Task: estimate the r2SCAN+U result for monoclinic RuFeO4 (P21/c).
Answer: Fe 3d PDOS per atom integrated over occupied states 5.6, VBM-referenced center of mass of the occupied Fe 3d partial DOS -6.23 eV, Ru 4d PDOS per atom integrated over occupied states 5.6, VBM-referenced center of mass of the occupied Ru 4d partial DOS -4.46 eV, O 2p PDOS per atom integrated over occupied states 4.9 and VBM-referenced center of mass of the occupied O 2p partial DOS -3.70 eV

Task: estimate the r2SCAN+rVV10 result for monoclinic UAg2Sr2S6 (C2/m).
Answer: Ag 4d PDOS per atom integrated over occupied states 9.8, VBM-referenced center of mass of the occupied Ag 4d partial DOS -3.66 eV, U 6d PDOS per atom integrated over occupied states 2.9, U 5f PDOS per atom integrated over occupied states 2.8, VBM-referenced center of mass of the occupied U 5f partial DOS -1.61 eV and S 3p PDOS per atom integrated over occupied states 4.8

Q: What does r²SCAN give for tetragonal OsTa2B2 (P4/mnc)?
A: The density of states at the Fermi level with spin-orbit coupling is 0.37 per eV per atom and the atomisation energy per atom including spin-orbit effects is 7.75 eV atom⁻¹.

Task: estimate the r²SCAN result for tetragonal RuFeLaP2 (I-4m2).
Answer: electronic density of states at the Fermi level N(EF) 0.71 per eV per atom

Task: estimate the r²SCAN result for monoclinic ScCuSe2 (C2/m).
Answer: first-order pressure coefficient of the electronic gap -43.0 meV/GPa, calculated derivative of the band gap with respect to ln V 2.62 eV, calculated direct-gap volume deformation potential aV 1.91 eV and bulk modulus B 60.8 GPa

Task: estimate the r2SCAN+rVV10 shifted to the HSE06 gap result for triclinic RePb2F8 (P-1).
Answer: energy at which direct absorption first reaches 1 per micrometre 4.08 eV, calculated absorption threshold measured from the band-gap energy 0.11 eV, energy at which direct absorption first reaches 10 per micrometre 6.41 eV, linear absorption coefficient (direct transitions, 589 nm) 0.00 per μm and maximum theoretical PV efficiency for a 0.5-micrometer-thick absorber (direct absorption only) 0.0 %

Task: estimate the r2SCAN+rVV10 result for monoclinic C3H6Br2Cu2N6 (P21/m) (remark: elastically unstable).
Answer: single-crystal elastic constant C44 -1.5 GPa, single-crystal elastic constant C55 11.3 GPa, single-crystal elastic constant C66 5.8 GPa, single-crystal elastic constant C15 -2.6 GPa, single-crystal elastic constant C25 -5.3 GPa and single-crystal elastic constant C35 -7.0 GPa

Task: estimate the r²SCAN result for monoclinic Ti4MgSe8 (C2/m).
Answer: electronic density of states at the Fermi level N(EF) 0.50 per eV per atom

Q: What does HSE06 give for tetragonal CrDyO4 (I4122) (remark: 4f moments left out)?
A: The size of the largest magnetic moment inside any chromium atomic sphere is 0.79 Bohr magnetons.
Measurements on CrDyO4 (scheelite, I41/a) find an ordered moment of 0.99 μB (for Cr, 1.2 K, neutron powder diffraction).

Task: estimate the r²SCAN result for rhombohedral Sc6AuO12 (R-3).
Answer: electronic density of states at the Fermi level N(EF) 0.38 per eV per atom

Q: What does r²SCAN give for cubic CaNaCs2F6 (Fm-3m)?
A: The total magnetic moment per atom is 0.10 μ_B/atom.

Task: estimate the r2SCAN+rVV10 result for tetragonal Bi4Y5Se (I4/m).
Answer: average Y Bader charge 1.71 e, average Bi Bader charge -1.75 e and average Se Bader charge -1.55 e

Q: What does r2SCAN+rVV10 give for monoclinic USe2Cl2 (C2/m)?
A: The splitting between the top valence band and the next same-spin band is 0.00 eV.

Q: What does r2SCAN+rVV10 give for C34H22F4 (P-1)?
A: The C 2p PDOS per atom integrated over occupied states is 2.7, the VBM-referenced center of mass of the occupied C 2p partial DOS is -5.25 eV, the H 1s PDOS per atom integrated over occupied states is 0.7, the VBM-referenced center of mass of the occupied H 1s partial DOS is -6.29 eV, the F 2p PDOS per atom integrated over occupied states is 5.2 and the VBM-referenced center of mass of the occupied F 2p partial DOS is -6.83 eV.

Q: What does r²SCAN give for monoclinic Ga2In5Hf4 (P2/m)?
A: The Hf 5d PDOS per atom integrated over occupied states is 3.1, the barycentre of the filled part of the Hf 5d band referenced to the Fermi energy is -2.37 eV, the In 5s PDOS per atom integrated over occupied states is 1.0, the barycentre of the filled part of the In 5s band referenced to the Fermi energy is -6.37 eV, the In 5p PDOS per atom integrated over occupied states is 2.1 and the barycentre of the filled part of the In 5p band referenced to the Fermi energy is -3.52 eV.

Task: estimate the r²SCAN result for tetragonal Pt4PdTi5 (P4/mmm).
Answer: density of states at the Fermi level with spin-orbit coupling 0.63 per eV per atom

Task: estimate the r2SCAN+rVV10 result for monoclinic RhAlCl6 (C2).
Answer: EFG Vzz (Al) 0.25 ×10²¹ V/m², asymmetry parameter of the electric field gradient at Al 0.04, modulus of the aluminum nuclear quadrupole coupling e²Qq/h 0.894 MHz, highest nuclear quadrupole resonance frequency of aluminum 0.268 MHz, EFG Vzz (Rh) -0.112 ×10²¹ V/m² and asymmetry parameter of the electric field gradient at Rh 0.51

Task: estimate the r²SCAN result for monoclinic PdYP (P21/m).
Answer: Y 4d PDOS per atom integrated over occupied states 2.1, barycentre of the filled part of the Y 4d band referenced to the Fermi energy -3.34 eV, Pd 4d PDOS per atom integrated over occupied states 9.3, barycentre of the filled part of the Pd 4d band referenced to the Fermi energy -3.55 eV, P 3p PDOS per atom integrated over occupied states 3.8 and barycentre of the filled part of the P 3p band referenced to the Fermi energy -3.94 eV

Q: What does r²SCAN give for orthorhombic VNbTa14 (Cmmm)?
A: The density of states at the Fermi level with spin-orbit coupling is 1.19 per eV per atom and the atomisation energy per atom including spin-orbit effects is 7.25 eV atom⁻¹.

Task: estimate the r²SCAN result for PdInSn (F-43m).
Answer: Pd–In nearest-neighbor distance 2.78 angstrom and Pd–Sn nearest-neighbor distance 2.78 angstrom

Task: estimate the r2SCAN+U result for monoclinic Na5CoO5C (P2).
Answer: total magnetic moment per atom 0.00 μ_B/atom

Q: What does r²SCAN give for tetragonal PdCo2Ge2 (P4/mbm)?
A: The average Co Bader charge is -0.02 e, the average Pd Bader charge is -0.23 e and the average Ge Bader charge is 0.14 e.

Task: estimate the r²SCAN result for monoclinic Zn8Au3 (C2/m).
Answer: hyperbolic window width 0.00 eV and average imaginary part of the interband relative permittivity (800–2500 nm) 56

Q: What does r²SCAN give for monoclinic TiPtLi4O6 (C2)?
A: The EFG Vzz (Ti) is -0.42 ×10²¹ V/m², the asymmetry parameter of the electric field gradient at Ti is 0.09, the modulus of the titanium nuclear quadrupole coupling e²Qq/h is 2.48 MHz and the highest nuclear quadrupole resonance frequency of titanium is 0.532 MHz.